Computed values

## triclinic C11H24N2O4 (space group P1)
r²SCAN+rVV10 results
energy offset between the first and second valence bands: 0.05 eV